{"formula": "amorphous HfO2 with 6.7×10¹⁴ OH/cm²", "case": "chlorotrimethylsilane adsorbed, A = 1.19 nm² per cell", "xc": "r2SCAN+rVV10", "remark": "one patch of a glass that a learned potential made", "nearest-neighbour distance from the molecule's Cl to surface Hf [Å]": 3.07, "Bader charge of the adsorbate [e]": 0.02}
{"formula": "3R-MoS2", "sg": "R3m, rhombohedral", "case": "point defect Ni(Mo), chemical potentials referenced to the elemental phases", "xc": "r2SCAN+rVV10 with HSE06 band edges", "remark": "not checked against measurements", "formation energy with the Fermi level at midgap [eV]": 4.54, "stable charge state q at midgap EF [e]": -1}
{"formula": "low-density amorphous InGaZnO4 (4.75 g/cm³)", "case": "O atom (bonded to 2 Ga and 1 Zn; 3.98 Å from the defect) at an O vacancy (charge 0; the missing O was bonded to 2 In, 1 Ga and 1 Zn; nearest metals Ga at 2.0 Å, Zn at 2.5 Å, In at 2.6 Å, In at 2.9 Å and Zn at 3.3 Å)", "xc": "DFT (r2SCAN)", "remark": "such values missed their lab check; a learned potential made the glass", "¹⁷O C_Q [MHz]": 5.26, "asymmetry parameter of the nuclear quadrupole interaction": 0.59}
{"formula": "pristine molybdenum (110) substrate", "case": "surface Mo atom (bonded to 10 Mo, and to C and O of the adsorbate; 0.1 Å above the adsorbate-free surface's top heavy atom) beside intact adsorbed tBuCOOH, 0.89 nm⁻² coverage", "xc": "RPBE ΔSCF on r2SCAN+rVV10 geometries", "remark": "its lab check passed, but had no case like this", "binding energy Eb of the molybdenum 3d5/2 level with respect to the Fermi energy after calibration to one experimental line [eV]": 227.77, "molybdenum 3d5/2 core-electron binding energy shift (ΔCEBE) from the same level in the substrate [eV]": -0.12}
{"formula": "Si-O bond-breaking reaction in wet etching of borosilicate glass (modeled as a Si(OH)3-OB(OH)2 cluster) by aqueous HF2⁻", "case": "3 additional explicit H₂O, etchant at 1 mol L⁻¹, alternative pathway (associative) rather than the lowest found", "xc": "PBE0-D3(BJ)/SMD//B3LYP-D4", "remark": "this method missed its lab check", "Gibbs free energy barrier at 25 °C (largest rise from the reactants or any preceding minimum) [kJ/mol]": 36.6}
{"formula": "gas-phase reaction Rh(C5Me5)(CO)2 → Rh(CO)2 + C5Me5", "xc": "a collision-limit estimate on PBE0-D3(BJ)", "remark": "not checked against measurements", "log10 of an upper bound on the high-pressure rate constant in s⁻¹ at 200 °C": -17.0, "log10 of an upper bound on the high-pressure rate constant in s⁻¹ at 300 °C": -10.3, "log10 of an upper bound on the high-pressure rate constant in s⁻¹ at 400 °C": -5.6}
{"formula": "non-crystalline Si3N4 functionalized with NH2 at 4.3 groups/nm² and NH at 4.3 groups/nm²", "case": "Ga atom (bonded to 3 C, and to N of the surface) of intact adsorbed GaMe3, 0.86 nm⁻² coverage", "xc": "r2SCAN+rVV10", "remark": "one small patch, and a learned potential made the glass; the surface is metastable, as it has a lower form", "min. Ga-C bond distance [Å]": 1.98, "max. Ga-C bond distance [Å]": 1.99, "distance from adsorbate Ga to the bonded surface N atom [Å]": 2.15, "height h above the top non-H atom of the adsorbate-free slab [Å]": 0.7}
{"formula": "the aqueous oxidation of the Si-H bond of Si(GeH3)3-H (a cluster model of SiGe) by peracetic acid", "case": "3 further explicit waters, etchant at 1 mol/L, one-step oxidation", "xc": "r2SCAN-D4/SMD//B3LYP-D4", "remark": "this method missed its lab check; B3LYP-D4 and ωB97M-V disagree, so the saddle may be misplaced", "Gibbs free energy barrier at 25 °C (largest rise from the reactants or any preceding minimum) [kJ/mol]": 74.6, "log10 k (Eyring, per bond, k in s⁻¹, 25 °C, 1 M etchant)": -0.3}